Calculated properties

α-cristobalite SiO2(101) surface with a coverage of 4.9 F/nm², etch step (*O)3SiF + ClF3(g) → (*O)2SiF2 + *OClF2 (ClF3 breaking the Si-O back bond), supercell cross-section 1.63 nm² by r2SCAN+rVV10 (remark: this method missed its lab check on barriers; a lower path may exist; other bonds change too) → backward barrier 0.17 eV
H-covered Si(001)-2×1 with rebonded SB steps, reaction BH3(g) + H* → BH2* + H2(g) (exchange with a surface group; the two bonds swap partners) at a surface Si atom that is rebonded to a step, periodic surface cell, 4.73 nm² by ωB97M-V//r2SCAN+rVV10 (remark: not checked against measurements; a higher saddle may lie on the way; other bonds change too; the saddle covers only a later part of the step) → E_a,rev (from adsorbed products) 0.61 eV
otherwise clean, 2×1-reconstructed (001) face of silicon with rebonded steps of type SB, reaction H* + H* → H2(g) (recombinative desorption) at the two atoms of the upper terrace's last dimer (Si-H and Ge-H), periodic surface cell, 4.73 nm² by HSE06-D3(BJ)//r2SCAN+rVV10 (remark: r2SCAN+rVV10 missed its lab check on barriers; a structure isn't fully relaxed; its electronic state is in doubt; the steps were kept buckled, though a level form with spins is lower in some methods) → E_a,rev (from adsorbed products) 0.46 eV